DFT results

formula; system; theory; remark; site-projected s spin magnetisation (PAW sphere) [electrons]; on-site p spin magnetisation within the PAW radius [electrons]
amorphous mixed oxide of indium, gallium and zinc in the atomic proportions 5:1:6; "O atom (neighbours Ga at 1.94 Å (which has 4 O), Zn at 1.99 Å (4 O), Zn at 2.00 Å (4 O), Zn at 2.10 Å (4 O); 2.54 Å from the defect) at interstitial H (charge 0; as H on metal; nearest metals Ga at 1.8 Å, Zn at 2.6 Å, Zn at 2.7 Å, Ga at 2.7 Å and In at 3.1 Å)"; r2SCAN; "a learned potential made the glass; this form is never the stable one in HSE06"; 0.004; 0.059